{"formula": "silicon carbide (SiC)", "sg": "F4̄3m, cubic", "case": "substitutional V on the Si site at a perfect screw dislocation, Burgers vector 1/2⟨110⟩, line along ⟨110⟩, core structure: glide set, reconstructed with a double period, one defect per 12.3 Å of line", "xc": "r2SCAN meta-GGA", "shortest bond length of V at the dislocation core in the 0 charge state [Å]": 1.98, "Löwdin charge on V at the dislocation core in charge state 0 [e]": 1.13, "Hirshfeld moment on the V atom at the dislocation core (q = 0) [μB]": 0.97, "distance of the lowest-energy site from the dislocation core centre, charge state 0 [Å]": 2.0, "Voronoi excess volume, before segregation, of its most favourable core site at charge 0 [%]": 9.0}